Calculations on the gas-phase ligand exchange Rh(CH2CHCH2)(CO)2 + AlCl3 → RhCl(CO)2 + Al(CH2CHCH2)Cl2 with r2SCAN-D4//ωB97X-D3(BJ) (remark: not checked against measurements) yield a transition-state enthalpy at 298 K (relative to the separated reactants, singlet path, step 1 of 2) of -27.4 kJ/mol.
Calculations on the gas-phase oxidative addition Ru(cod)(CO)2 + H2 → RuH2(cod)(CO)2 (cod: 1,5-cyclooctadiene) with PW6B95-D3(BJ)//ωB97X-D3(BJ) (remark: the same calculation in ωB97M-V missed its lab check on activation energies) yield a transition-state enthalpy at 298 K (relative to the separated reactants, singlet path, step 2 of 2) of -42.0 kJ/mol.
Calculations on the gas-phase oxidative addition NbCp(CO)3 + SiH4 → NbH(SiH3)Cp(CO)3 with ωB97M-V//ωB97X-D3(BJ) (remark: this method missed its lab check on activation energies) yield a transition-state enthalpy at 298 K (relative to the separated reactants, singlet path, step 2 of 2) of -76.0 kJ/mol.
Calculations on Ta(CH₃)₃Cl₂ + AlH₃ → TaH(CH₃)₂Cl₂ + AlH₂(CH₃) (gas-phase ligand exchange) with PBE0-D3(BJ)//ωB97X-D3(BJ) (remark: not checked against measurements; one step's saddle wasn't found in DFT) yield a transition-state enthalpy at 298 K (relative to the separated reactants, singlet path, step 2 of 2) of -51.3 kJ/mol.